Relaxed structures from a DFT study of SiH3SiH2SiH2 adsorbed on Si-terminated NbSi2(10-12) precovered with 7.8 CH3 per nm²

They can include metastable forms and reference structures, such as a clean host or a free molecule. Learned potentials proposed many of the starting structures, and made any amorphous part.

A slab (C12H43Nb27Si63), relaxed in rev-vdW-DF2 with the first 45 atoms held:
145
Lattice="14.3393 0 0 -4.658 10.7008 0 0 0 27.5" pbc="T T F"
Si 10.837 1.617 6
Si 6.56 2.243 6.037
Si -0.275 5.184 6
Si 9.787 5.81 6.037
Si 2.952 8.751 6
Si -1.325 9.377 6.037
Si 13.782 0.504 6.487
Si 2.67 4.071 6.487
Si 5.897 7.638 6.487
Nb 8.364 0.541 6.881
Si 4.105 1.081 6.863
Nb 11.592 4.108 6.881
Si 7.332 4.648 6.863
Nb 0.479 7.674 6.881
Si 10.559 8.215 6.863
Nb 0.284 2.986 7.313
Nb 3.511 6.553 7.313
Nb 6.738 10.12 7.313
Nb 1.702 0.082 7.744
Nb 4.929 3.648 7.744
Nb 8.156 7.215 7.744
Si 9.119 3.031 7.763
Si -1.993 6.598 7.763
Si 1.234 10.165 7.763
Si 12.238 1.901 8.138
Si 1.126 5.468 8.138
Si 4.353 9.035 8.138
Si 6.803 2.023 8.588
Si 2.526 2.649 8.626
Si 10.03 5.59 8.588
Si 5.753 6.216 8.626
Si -1.082 9.157 8.588
Si 8.981 9.783 8.626
Si 9.748 0.911 9.076
Si -1.364 4.478 9.076
Si 1.863 8.045 9.076
Nb 4.331 0.947 9.47
Si 0.071 1.487 9.451
Nb 7.558 4.514 9.47
Si 3.298 5.054 9.451
Nb 10.785 8.081 9.47
Si 6.525 8.621 9.451
Nb 10.589 3.393 9.901
Nb -0.523 6.96 9.901
Nb 2.704 10.526 9.901
Nb 12.015 0.485 10.314
Nb 0.89 4.071 10.278
Si 8.318 7.008 10.327
Si -2.798 10.564 10.309
Si 5.108 3.454 10.374
Nb 4.113 7.648 10.408
Si 8.227 2.275 10.711
Si 11.44 5.856 10.698
Si 0.318 9.427 10.695
Si 12.859 3.058 11.125
Si 5.998 5.968 11.113
Si 1.723 6.65 11.192
Si 2.75 2.478 11.296
Si 9.204 9.57 11.315
Si 4.94 10.191 11.258
Si 5.741 1.307 11.617
Si -2.184 8.47 11.723
Si 8.945 4.879 11.805
Nb 6.793 8.498 11.946
Nb 0.35 1.389 11.97
Nb 3.531 4.998 12.068
Si 2.364 9.04 12.085
Si 10.43 1.899 12.163
Si -0.71 5.496 12.162
Nb 3.381 0.204 12.338
Nb 9.813 7.309 12.422
Nb 6.56 3.768 12.658
Nb 7.936 0.884 12.842
Si 1.035 3.858 12.835
Nb 11.299 4.41 12.81
Nb 0.072 7.961 12.796
Si 12.382 0.552 12.875
Si 4.547 7.571 13.058
Si 7.394 6.316 13.256
Si -3.642 9.895 13.307
Si 4.069 2.667 13.395
Si 9.028 3.136 13.708
Si -1.078 2.82 13.755
Si 1.623 5.987 13.768
Si -2.337 6.76 13.765
Si 0.949 10.382 13.824
H 6.806 8.985 14.009
Si 5.131 5.412 14.07
C 7.064 10.069 14.226
Si 6.252 1.954 14.538
H 6.936 3.648 14.487
H 3.999 9.575 14.518
H 9.419 7.209 14.64
H 6.136 10.494 14.638
H 7.846 1.266 14.69
C 4.133 8.49 14.703
C 8.434 6.686 14.838
H 2.049 2.616 14.9
H -0.182 7.737 14.887
H -1.544 8.932 14.948
H 11.313 4.375 15.01
C -1.303 7.867 14.965
H 7.806 9.984 15.032
C 3.126 2.461 15.065
C 11.735 5.392 15.172
H 3.218 8.132 15.187
C -3.865 9.869 15.234
H 8.69 5.791 15.419
H 4.973 8.375 15.408
H 3.267 1.443 15.46
H 7.88 7.397 15.47
H 9.609 10.483 15.511
C -0.829 2.477 15.632
C 9.424 3.114 15.593
H 10.387 2.588 15.712
H -1.652 5.23 15.69
C 1.567 5.722 15.68
H 1.327 8.656 15.716
H 10.362 8.874 15.685
C 1.199 9.743 15.655
H -2.986 10.358 15.686
H 0.102 1.921 15.809
H 3.462 3.18 15.826
H 11.028 5.886 15.858
H 12.671 1.885 16.034
H 2.101 4.815 15.992
C 5.038 5.548 15.962
H 0.516 5.628 15.998
H -1.457 7.491 15.987
H 9.518 4.102 16.06
H 2.09 10.195 16.115
H 8.675 2.545 16.154
H -0.778 3.412 16.21
H 1.994 6.58 16.223
H 4.283 6.276 16.282
H 0.311 10.006 16.252
H 4.795 4.584 16.429
H 6.018 5.861 16.355
Si 6.276 2.125 16.947
H 6.732 3.494 17.359
H 7.323 1.19 17.478
H 3.567 0.523 17.784
Si 4.354 1.708 18.246
H 3.44 2.891 18.268
H 4.798 1.443 19.65

A slab (C12H43Nb27Si63), relaxed in rev-vdW-DF2 with the first 45 atoms held:
145
Lattice="14.3393 0 0 -4.658 10.7008 0 0 0 27.5" pbc="T T F"
Si 10.837 1.617 6
Si 6.56 2.243 6.037
Si -0.275 5.184 6
Si 9.787 5.81 6.037
Si 2.952 8.751 6
Si -1.325 9.377 6.037
Si 13.782 0.504 6.487
Si 2.67 4.071 6.487
Si 5.897 7.638 6.487
Nb 8.364 0.541 6.881
Si 4.105 1.081 6.863
Nb 11.592 4.108 6.881
Si 7.332 4.648 6.863
Nb 0.479 7.674 6.881
Si 10.559 8.215 6.863
Nb 0.284 2.986 7.313
Nb 3.511 6.553 7.313
Nb 6.738 10.12 7.313
Nb 1.702 0.082 7.744
Nb 4.929 3.648 7.744
Nb 8.156 7.215 7.744
Si 9.119 3.031 7.763
Si -1.993 6.598 7.763
Si 1.234 10.165 7.763
Si 12.238 1.901 8.138
Si 1.126 5.468 8.138
Si 4.353 9.035 8.138
Si 6.803 2.023 8.588
Si 2.526 2.649 8.626
Si 10.03 5.59 8.588
Si 5.753 6.216 8.626
Si -1.082 9.157 8.588
Si 8.981 9.783 8.626
Si 9.748 0.911 9.076
Si -1.364 4.478 9.076
Si 1.863 8.045 9.076
Nb 4.331 0.947 9.47
Si 0.071 1.487 9.451
Nb 7.558 4.514 9.47
Si 3.298 5.054 9.451
Nb 10.785 8.081 9.47
Si 6.525 8.621 9.451
Nb 10.589 3.393 9.901
Nb -0.523 6.96 9.901
Nb 2.704 10.526 9.901
Nb 12.006 0.48 10.302
Si 5.107 3.452 10.347
Si 8.328 7 10.344
Nb 4.137 7.634 10.283
Si -2.811 10.574 10.329
Nb 0.903 4.066 10.386
Si 8.213 2.304 10.7
Si 11.392 5.861 10.676
Si 0.331 9.402 10.691
Si 1.748 6.655 11.089
Si 4.95 10.199 11.118
Si 2.696 2.442 11.262
Si 12.843 3.022 11.278
Si 5.963 5.978 11.329
Si 9.18 9.57 11.355
Si 5.683 1.348 11.769
Si 8.873 4.875 11.793
Si -2.172 8.491 11.779
Nb 0.298 1.316 12
Nb 3.54 4.996 11.967
Si -0.776 5.42 12.033
Nb 6.739 8.528 11.97
Si 10.352 1.925 12.129
Si 2.543 8.986 12.088
Nb 3.377 0.194 12.363
Nb 9.811 7.29 12.481
Nb 6.578 3.703 12.551
Nb 7.961 0.791 12.743
Nb 11.155 4.477 12.832
Si 4.426 7.575 12.835
Nb 0.187 7.88 12.822
Si 11.956 0.281 12.925
Si 4.148 2.779 13.174
Si 1.272 4.947 13.226
Si -3.589 9.891 13.345
Si 7.349 6.358 13.356
Si -2.127 6.738 13.51
Si 1.047 10.234 13.502
Si 8.969 3.056 13.781
Si 5.154 9.876 13.766
Si 2.442 6.946 13.966
H -1.392 3.975 14.138
Si 13.399 1.503 14.341
H 9.624 7.269 14.446
H 3.322 0.652 14.51
H 11.418 3.006 14.544
C 3.456 1.766 14.649
C 12.502 3.152 14.735
Si 9.945 5.673 14.755
H 7.56 0.809 14.881
H 2.471 2.134 14.948
H 0.779 3.135 14.893
C 6.172 3.737 14.879
H -0.226 7.942 14.942
C 6.638 0.17 15.042
C 1.039 4.201 14.982
H 8.549 5.188 15.032
H 5.306 4.369 15.137
H 5.6 6.793 15.118
C 6.698 6.754 15.13
C -1.111 7.229 15.055
C -3.273 9.759 15.235
H 5.973 2.734 15.281
H 7.078 7.753 15.386
H -2.232 9.448 15.381
H 4.139 1.826 15.509
H 7.027 4.119 15.453
H 2.007 4.279 15.496
H -0.702 6.316 15.507
H 0.274 4.686 15.601
H 2.334 10.004 15.617
H 1.287 0.055 15.68
H 6.003 0.794 15.685
H 9.972 1.811 15.706
C 9.25 2.64 15.651
C 5.308 9.688 15.676
H 12.585 3.45 15.79
H -1.732 7.74 15.799
H -3.928 9.06 15.767
H 7.007 6.05 15.91
C 2.723 6.868 15.855
H 4.917 8.725 16.026
H 6.356 9.758 15.994
C 13.24 0.69 16.071
H 8.318 2.318 16.138
H 3.516 6.155 16.13
H 8.643 10.296 16.066
H 9.659 3.473 16.243
H 3.017 7.861 16.227
H 4.743 10.49 16.174
H 1.797 6.579 16.373
H 12.259 0.985 16.475
H -0.334 1.074 16.766
Si 10.424 6.107 17.061
H 10.902 7.507 17.317
H -0.998 4.91 17.674
H 9.119 5.977 17.794
H 11.604 3.29 18.12
Si 11.953 4.741 18.211
H 11.977 5.128 19.655

A slab (C12H43Nb27Si63), relaxed in rev-vdW-DF2 with the first 45 atoms held:
145
Lattice="14.3393 0 0 -4.658 10.7008 0 0 0 27.5" pbc="T T F"
Si 10.837 1.617 6
Si 6.56 2.243 6.037
Si -0.275 5.184 6
Si 9.787 5.81 6.037
Si 2.952 8.751 6
Si -1.325 9.377 6.037
Si 13.782 0.504 6.487
Si 2.67 4.071 6.487
Si 5.897 7.638 6.487
Nb 8.364 0.541 6.881
Si 4.105 1.081 6.863
Nb 11.592 4.108 6.881
Si 7.332 4.648 6.863
Nb 0.479 7.674 6.881
Si 10.559 8.215 6.863
Nb 0.284 2.986 7.313
Nb 3.511 6.553 7.313
Nb 6.738 10.12 7.313
Nb 1.702 0.082 7.744
Nb 4.929 3.648 7.744
Nb 8.156 7.215 7.744
Si 9.119 3.031 7.763
Si -1.993 6.598 7.763
Si 1.234 10.165 7.763
Si 12.238 1.901 8.138
Si 1.126 5.468 8.138
Si 4.353 9.035 8.138
Si 6.803 2.023 8.588
Si 2.526 2.649 8.626
Si 10.03 5.59 8.588
Si 5.753 6.216 8.626
Si -1.082 9.157 8.588
Si 8.981 9.783 8.626
Si 9.748 0.911 9.076
Si -1.364 4.478 9.076
Si 1.863 8.045 9.076
Nb 4.331 0.947 9.47
Si 0.071 1.487 9.451
Nb 7.558 4.514 9.47
Si 3.298 5.054 9.451
Nb 10.785 8.081 9.47
Si 6.525 8.621 9.451
Nb 10.589 3.393 9.901
Nb -0.523 6.96 9.901
Nb 2.704 10.526 9.901
Nb 11.997 0.481 10.305
Si 5.063 3.42 10.323
Si 8.321 7.008 10.318
Nb 4.126 7.635 10.277
Si -2.814 10.573 10.318
Nb 0.892 4.083 10.415
Si 8.174 2.304 10.689
Si 11.397 5.839 10.688
Si 0.358 9.405 10.71
Si 1.754 6.665 11.083
Si 2.698 2.428 11.219
Si 12.865 3.07 11.21
Si 4.987 10.243 11.166
Si 5.955 6.004 11.286
Si 9.156 9.57 11.278
Si -2.13 8.437 11.726
Si 5.69 1.322 11.791
Si 8.903 4.907 11.751
Nb 3.541 4.972 11.96
Si -0.807 5.428 12.028
Nb 6.75 8.55 11.987
Nb 0.281 1.275 12.067
Si 10.274 1.941 12.109
Si 2.554 9.052 12.224
Nb 3.339 0.159 12.398
Nb 6.564 3.759 12.389
Nb 9.817 7.322 12.382
Nb 7.975 0.859 12.8
Si 4.428 7.505 12.818
Nb 0.189 7.859 12.805
Nb 11.159 4.401 12.869
Si 4.187 2.736 13.24
Si 1.228 4.951 13.216
Si -3.641 9.718 13.218
Si 12.38 1.987 13.289
Si 7.386 6.339 13.291
Si -2.164 6.725 13.515
Si 7.632 10.389 13.634
Si 5.026 9.775 13.719
Si 0.945 10.255 13.72
H 0.641 2.006 13.808
Si 8.754 3.205 13.767
Si 2.455 6.888 13.957
Si 2.107 1.37 14.246
H 2.6 2.85 14.441
H 9.591 7.601 14.454
H 6.214 3.611 14.588
C 10.11 8.6 14.684
C 5.246 3.066 14.806
H 10.492 5.099 14.818
H 12.252 4.031 14.949
H -0.071 7.638 14.902
H 7.894 0.899 15.018
C 12.219 2.915 14.961
H 0.283 3.418 15.003
C 0.699 4.424 14.987
C 9.595 4.454 15.021
C -1.192 7.457 15.018
C 6.807 6.309 15.144
H 5.72 6.481 15.142
C 8.427 1.867 15.191
H 8.841 5.217 15.234
H 9.33 9.105 15.249
H 5.542 2.178 15.376
H 4.692 3.77 15.447
H -0.049 5.116 15.395
H -3.428 8.346 15.381
H -1.586 8.419 15.366
H 11.311 2.586 15.475
H 13.085 2.638 15.577
H 1.577 4.428 15.644
C 4.865 9.462 15.614
C 7.789 10.498 15.574
H 9.352 1.607 15.719
H 6.985 5.374 15.693
H 7.281 7.137 15.695
C 1.035 10.256 15.653
H -1.208 6.736 15.85
C 2.776 6.665 15.833
H 3.793 9.363 15.835
H 13.426 0.189 15.879
H 7.761 2.414 15.879
H 9.828 3.907 15.943
H 5.388 8.556 15.947
H 11.69 0.486 15.971
H 3.328 5.729 16.011
H 1.58 9.353 15.973
H 0.009 10.18 16.045
H 6.174 0.421 16.127
H 7.623 9.524 16.059
H 3.379 7.485 16.24
H 5.234 10.309 16.203
H 1.833 6.618 16.399
Si 1.726 1.038 16.559
H 0.396 1.584 17.001
H -2.924 10.29 16.954
H 3.232 3.645 17.603
H 4.672 1.704 17.748
Si 3.267 2.182 17.916
H 2.89 2.012 19.354

A slab (C12H43Nb27Si63), relaxed in rev-vdW-DF2 with the first 45 atoms held:
145
Lattice="14.3393 0 0 -4.658 10.7008 0 0 0 27.5" pbc="T T F"
Si 10.837 1.617 6
Si 6.56 2.243 6.037
Si -0.275 5.184 6
Si 9.787 5.81 6.037
Si 2.952 8.751 6
Si -1.325 9.377 6.037
Si 13.782 0.504 6.487
Si 2.67 4.071 6.487
Si 5.897 7.638 6.487
Nb 8.364 0.541 6.881
Si 4.105 1.081 6.863
Nb 11.592 4.108 6.881
Si 7.332 4.648 6.863
Nb 0.479 7.674 6.881
Si 10.559 8.215 6.863
Nb 0.284 2.986 7.313
Nb 3.511 6.553 7.313
Nb 6.738 10.12 7.313
Nb 1.702 0.082 7.744
Nb 4.929 3.648 7.744
Nb 8.156 7.215 7.744
Si 9.119 3.031 7.763
Si -1.993 6.598 7.763
Si 1.234 10.165 7.763
Si 12.238 1.901 8.138
Si 1.126 5.468 8.138
Si 4.353 9.035 8.138
Si 6.803 2.023 8.588
Si 2.526 2.649 8.626
Si 10.03 5.59 8.588
Si 5.753 6.216 8.626
Si -1.082 9.157 8.588
Si 8.981 9.783 8.626
Si 9.748 0.911 9.076
Si -1.364 4.478 9.076
Si 1.863 8.045 9.076
Nb 4.331 0.947 9.47
Si 0.071 1.487 9.451
Nb 7.558 4.514 9.47
Si 3.298 5.054 9.451
Nb 10.785 8.081 9.47
Si 6.525 8.621 9.451
Nb 10.589 3.393 9.901
Nb -0.523 6.96 9.901
Nb 2.704 10.526 9.901
Nb 12.014 0.485 10.313
Nb 0.89 4.075 10.281
Si 8.318 7.007 10.328
Si -2.799 10.563 10.307
Si 5.108 3.458 10.373
Nb 4.114 7.648 10.409
Si 8.229 2.277 10.709
Si 11.44 5.854 10.698
Si 0.317 9.421 10.699
Si 12.859 3.059 11.126
Si 5.998 5.966 11.114
Si 1.722 6.66 11.197
Si 2.75 2.482 11.295
Si 9.201 9.569 11.311
Si 4.94 10.19 11.261
Si 5.743 1.312 11.61
Si -2.185 8.471 11.723
Si 8.946 4.876 11.803
Nb 6.792 8.495 11.946
Nb 0.351 1.391 11.969
Nb 3.529 5.001 12.068
Si 2.37 9.041 12.089
Si 10.43 1.895 12.163
Si -0.708 5.503 12.163
Nb 3.379 0.209 12.334
Nb 9.818 7.305 12.416
Nb 6.564 3.764 12.661
Nb 7.939 0.885 12.836
Si 1.031 3.859 12.841
Nb 11.298 4.406 12.808
Nb 0.059 7.99 12.818
Si 12.385 0.552 12.873
Si 4.544 7.569 13.063
Si 7.398 6.314 13.254
Si -3.639 9.888 13.292
Si 4.072 2.673 13.391
Si 9.036 3.132 13.714
Si -1.085 2.815 13.76
Si 1.611 5.987 13.771
Si -2.313 6.721 13.75
Si 0.957 10.414 13.797
H 6.826 8.983 14.014
Si 5.137 5.408 14.069
C 7.098 10.062 14.234
Si 6.262 1.955 14.543
H 6.944 3.65 14.491
H 4.014 9.561 14.541
H 9.43 7.198 14.631
H 7.85 1.255 14.688
C 4.151 8.476 14.721
H -0.847 8.762 14.667
H 6.186 10.487 14.677
C 8.444 6.68 14.832
H 2.062 2.651 14.912
H 11.271 4.388 15.019
C -1.313 7.804 15.003
H 7.867 9.968 15.014
C 3.134 2.451 15.062
C 11.705 5.4 15.184
H 3.246 8.111 15.218
C -3.863 9.895 15.215
H 3.239 1.416 15.424
H 8.699 5.783 15.412
H 5.003 8.357 15.411
H 7.894 7.392 15.468
H -4.581 10.682 15.477
C -0.852 2.475 15.642
C 9.421 3.099 15.602
H -0.617 7.213 15.607
H 1.259 8.586 15.604
C 1.193 9.682 15.596
H 10.388 2.582 15.724
H -1.697 5.228 15.726
C 1.595 5.696 15.683
H -2.091 8.188 15.677
H 10.147 8.951 15.673
H -2.903 10.193 15.668
H 3.504 3.132 15.842
H 0.144 2.062 15.852
H 10.99 5.908 15.85
H 12.732 1.755 15.999
H 2.258 4.87 15.968
H 0.575 5.431 16.004
C 5.06 5.535 15.964
H 9.502 4.085 16.077
H 2.116 10.07 16.051
H 8.674 2.519 16.155
H -0.969 3.392 16.237
H 1.897 6.594 16.244
H 0.332 9.966 16.221
H 6.042 5.855 16.346
H 4.302 6.255 16.297
H 4.834 4.565 16.428
Si 6.276 2.066 16.951
H 6.731 3.423 17.403
H 7.318 1.112 17.454
H 3.565 0.44 17.733
Si 4.347 1.614 18.23
H 3.431 2.794 18.278
H 4.785 1.313 19.628

A slab (C12H36Nb27Si60), relaxed in rev-vdW-DF2 with the first 45 atoms held:
135
Lattice="14.3393 0 0 -4.658 10.7008 0 0 0 27.5" pbc="T T F"
Si 10.837 1.617 6
Si 6.56 2.243 6.037
Si -0.275 5.184 6
Si 9.787 5.81 6.037
Si 2.952 8.751 6
Si -1.325 9.377 6.037
Si 13.782 0.504 6.487
Si 2.67 4.071 6.487
Si 5.897 7.638 6.487
Nb 8.364 0.541 6.881
Si 4.105 1.081 6.863
Nb 11.592 4.108 6.881
Si 7.332 4.648 6.863
Nb 0.479 7.674 6.881
Si 10.559 8.215 6.863
Nb 0.284 2.986 7.313
Nb 3.511 6.553 7.313
Nb 6.738 10.12 7.313
Nb 1.702 0.082 7.744
Nb 4.929 3.648 7.744
Nb 8.156 7.215 7.744
Si 9.119 3.031 7.763
Si -1.993 6.598 7.763
Si 1.234 10.165 7.763
Si 12.238 1.901 8.138
Si 1.126 5.468 8.138
Si 4.353 9.035 8.138
Si 6.803 2.023 8.588
Si 2.526 2.649 8.626
Si 10.03 5.59 8.588
Si 5.753 6.216 8.626
Si -1.082 9.157 8.588
Si 8.981 9.783 8.626
Si 9.748 0.911 9.076
Si -1.364 4.478 9.076
Si 1.863 8.045 9.076
Nb 4.331 0.947 9.47
Si 0.071 1.487 9.451
Nb 7.558 4.514 9.47
Si 3.298 5.054 9.451
Nb 10.785 8.081 9.47
Si 6.525 8.621 9.451
Nb 10.589 3.393 9.901
Nb -0.523 6.96 9.901
Nb 2.704 10.526 9.901
Nb 12.012 0.489 10.298
Si 5.085 3.446 10.338
Si 8.312 7.007 10.323
Nb 4.141 7.643 10.299
Si -2.793 10.573 10.33
Nb 0.898 4.075 10.391
Si 8.204 2.298 10.7
Si 11.403 5.853 10.686
Si 0.332 9.413 10.709
Si 1.748 6.666 11.1
Si 4.947 10.22 11.145
Si 2.674 2.431 11.27
Si 12.833 3.053 11.293
Si 5.959 6.001 11.335
Si 9.179 9.565 11.257
Si 5.679 1.347 11.786
Si 8.878 4.896 11.803
Si -2.143 8.467 11.75
Nb 0.27 1.309 11.974
Nb 3.53 4.999 11.974
Si -0.789 5.442 12.048
Nb 6.747 8.551 11.958
Si 10.397 1.902 12.137
Si 2.55 8.995 12.108
Nb 3.353 0.18 12.424
Nb 9.825 7.336 12.389
Nb 6.52 3.741 12.524
Nb 7.975 0.808 12.8
Nb 0.176 7.885 12.836
Si 12.08 0.307 12.927
Nb 11.146 4.435 12.854
Si 4.457 7.609 12.87
Si 4.105 2.764 13.174
Si -3.66 9.837 13.191
Si 1.264 5.004 13.251
Si 7.444 6.401 13.313
Si -2.191 6.734 13.538
Si 1.046 10.248 13.53
Si 8.857 3.135 13.57
Si 5.273 9.996 13.787
Si 2.459 7.002 13.973
H -1.489 3.933 14.224
Si -0.683 1.573 14.335
H 9.551 7.732 14.449
H 3.134 0.66 14.529
H 11.49 2.698 14.473
C 9.876 8.814 14.621
C 3.384 1.767 14.652
C 12.494 3.031 14.78
H 7.588 0.854 14.918
H 2.425 2.209 14.947
C 6.146 3.757 14.863
H 10.471 4.787 14.921
H -0.208 7.922 14.929
H 8.938 9.307 14.912
H 0.734 3.301 15.032
C 0.954 4.377 15.043
C -1.25 7.465 15.049
C 6.66 0.202 15.058
C 9.608 4.066 15.071
H 5.316 4.438 15.117
H 5.869 2.767 15.249
C 7.04 6.686 15.172
H 5.964 6.541 15.346
H 7.285 7.732 15.396
H 4.073 1.777 15.509
H 7.008 4.067 15.465
H 8.828 4.722 15.471
H -1.819 8.277 15.519
H 10.533 8.732 15.498
H 1.884 4.516 15.612
H 0.136 4.897 15.561
H 2.353 10.043 15.646
H 6.017 0.83 15.688
C 5.552 9.84 15.687
H 12.453 3.32 15.842
H -1.084 6.663 15.785
H 9.938 3.368 15.852
H 7.585 6.051 15.883
C 2.787 6.977 15.858
H 6.613 9.701 15.939
H 0.568 0.236 16.132
C -0.309 0.893 16.089
H 3.548 6.227 16.129
H 4.99 9.001 16.122
H 9.862 0.071 16.162
H 3.16 7.963 16.175
H 1.867 6.765 16.423
H 13.172 0.371 16.54
H -0.099 1.772 16.721
